When a C atom (bonded to N and 3 C) of intact adsorbed Ta(NtBu)(NEt2)3 on bare Ru(0001) (coverage 0.63 per nm²) is calculated with PBEsol ΔSCF on r2SCAN+rVV10 geometries (remark: not checked against measurements), the core-level C 1s binding-energy shift (relative to C bonded to N and 3 C in gaseous Ta(NtBu)(NEt2)3, after adding the adsorbate-free surface's work function) is 0.32 eV.
We ran HSE06 ΔSCF on r2SCAN+rVV10 geometries on a C atom (in C5H5FeO3; bonded to H, 2 C and Fe; one of 3 alike) of the adsorbed product of the step O-Fe(C5H5)* + O3 → O-Fe(C5H5O3)* (earlier: FeCp2 binds at O-H and loses Cp as CpH) on α-cristobalite SiO2(101) with 4.9 single silanols per nm² (coverage 0.61 per nm²) (remark: not checked against measurements; the product may have lower forms; less sure, as electrons probably drifted into a level that the hole pulls down) and found that its core-level C 1s binding-energy shift (relative to C bonded to H, 2 C and Fe in gaseous FeCp2) is 0.11 eV.
We ran r2SCAN ΔSCF on r2SCAN+rVV10 geometries on a C atom (bonded to 2 H and 2 C; C-C 1.49 to 1.53 Å) of intact adsorbed Ru(EtCp)2 on bare (0001) β-Si3N4 (coverage 0.67 × 10¹⁴ cm⁻²) (remark: not checked against measurements; the surface is metastable, as it has a lower form; partly dissociated, with a bond stretched by over 18%) and found that its core-level C 1s binding-energy shift (relative to C bonded to 2 H and 2 C in gaseous Ru(EtCp)2) is 0.33 eV, its initial-state part of the C 1s shift (relative to C bonded to 2 H and 2 C in gaseous Ru(EtCp)2) is 1.42 eV and its final-state (screening) part of the C 1s shift (relative to C bonded to 2 H and 2 C in gaseous Ru(EtCp)2) is -1.09 eV.
We ran HSE06 ΔSCF on r2SCAN+rVV10 geometries on a C atom (bonded to O and Co; C-O 1.17 Å, C-Co 1.72 Å) of intact adsorbed dicobalt hexacarbonyl tert-butylacetylene on fluorinated monoclinic HfO2(-111), with 18.3 F per nm² (coverage 0.76 per nm²) (remark: not checked against measurements; the surface is metastable, as it has a lower form; a bond of the surface opens; less sure, as electrons probably drifted into a level that the hole pulls down) and found that its core-level C 1s binding-energy shift (relative to C bonded to O and Co in gaseous CCTBA) is 0.05 eV.